- ScNi2In (Fm-3m), r2SCAN structure: HSE06 + Boltzmann transport with a constant relaxation time (remark: the same calculation in r2SCAN missed its lab check on Hall coefficients for a constant mean free path) ordinary RH (295 K, B → 0) 0.380 ×10⁻¹⁰ m³/C
- Mo3Te4 (R-3), r2SCAN structure: r2SCAN + Boltzmann transport with a constant relaxation time (remark: this method missed its lab check on Hall coefficients for a constant mean free path; the mean Hall coefficient's sign depends on the scattering that is assumed) ordinary RH (B ∥ a, B → 0, 295 K) -22.5 ×10⁻¹⁰ m³/C, RH (ordinary, B → 0, B ∥ c, T = 295 K, negative if electron-like) 29.2 ×10⁻¹⁰ m³/C, directionally averaged low-field Hall coefficient R0 at T = 295 K -5.30 ×10⁻¹⁰ m³/C
- RbCu4Se3 (P4/mmm), at the r2SCAN equilibrium geometry: LAK + Boltzmann transport with a constant mean free path (remark: the same calculation in r2SCAN missed its lab check; so anisotropic that a polycrystal's value can lie far from the mean) ordinary RH (B ∥ a, B → 0, 295 K) 13.4 ×10⁻¹⁰ m³/C, RH (ordinary, B → 0, B ∥ c, T = 295 K, negative if electron-like) 7.53 ×10⁻¹⁰ m³/C, directionally averaged low-field Hall coefficient R0 at T = 295 K 11.5 ×10⁻¹⁰ m³/C
- KNi2In9 (P6/mmm), at the r2SCAN equilibrium geometry: PBEsol + Boltzmann transport with a constant relaxation time (remark: the same calculation in r2SCAN missed its lab check on Hall coefficients for a constant mean free path; a component's sign depends on the scattering that is assumed) ordinary RH (B ∥ a, B → 0, 295 K) 4.13 ×10⁻¹⁰ m³/C, RH (ordinary, B → 0, B ∥ c, T = 295 K, negative if electron-like) 8.54 ×10⁻¹⁰ m³/C, directionally averaged low-field Hall coefficient R0 at T = 295 K 5.60 ×10⁻¹⁰ m³/C